DFT results

BaCu2As2 (space group P4/nmm), shear strain of +2.4% between the [001] and [100] directions | r2SCAN+SOC | density of states within about 0.2 eV of the Fermi level: 0.389 states/eV per atom | energy relative to the unstrained cell: 2.169 meV/atom | shear stress: 1.437 GPa
Mo (space group Fddd) | vdW-DF-cx | density of states within about 0.2 eV of the Fermi level: 0.751 states/eV per atom | mean Fermi velocity: 5.072 10⁵ m/s
YLiAu4 (space group R3m), keeping the YPdAu4 lattice | SCAN | density of states within about 0.2 eV of the Fermi level: 0.388 states/eV per atom
NiCu3 (space group I4/mmm) | HISS | density of states within about 0.2 eV of the Fermi level: 0.244 states/eV per atom | mean Fermi velocity: 10.19 10⁵ m/s
Ba2Au3Ga (space group Pmm2) | GGA-PBEsol | density of states within about 0.2 eV of the Fermi level: 0.558 states/eV per atom | shear modulus (Hill average): 18.01 GPa | Young's modulus (Hill average): 48.40 GPa | Poisson's ratio (Hill average): 0.343 | longitudinal speed of sound in a polycrystal: 2.807 km/s | transverse speed of sound in a polycrystal: 1.371 km/s
TaNbMn2 (space group P4/mmm) | vdW-DF | density of states within about 0.2 eV of the Fermi level: 0.320 states/eV per atom | mean Fermi velocity: 4.508 10⁵ m/s
eta-AuSn4 (space group Ccce), +3% strain along [100], no Poisson relaxation | r2SCAN+rVV10 | density of states within about 0.2 eV of the Fermi level: 0.435 states/eV per atom
TaTi3Sb2P2 (space group P3m1) | r²SCAN | density of states within about 0.2 eV of the Fermi level: 0.394 states/eV per atom
Mg3InN3 (space group P4/mmm) | GGA-PBEsol | density of states within about 0.2 eV of the Fermi level: 0.396 states/eV per atom | shear modulus (Hill average): 51.96 GPa | Young's modulus (Hill average): 134.1 GPa | elastic constant C11: 181.0 GPa | elastic constant C12: 74.52 GPa | elastic constant C13: 49.72 GPa
TaNi2Cu (space group I4/mmm) | HSE | density of states within about 0.2 eV of the Fermi level: 0.364 states/eV per atom | mean Fermi velocity: 2.566 10⁵ m/s
SrIrCuZn (space group R3m) | HSEsol | density of states within about 0.2 eV of the Fermi level: 0.309 states/eV per atom | mean Fermi velocity: 6.229 10⁵ m/s
VGeAs (space group I4mm) | N12 | density of states within about 0.2 eV of the Fermi level: 0.523 states/eV per atom | mean Fermi velocity: 3.180 10⁵ m/s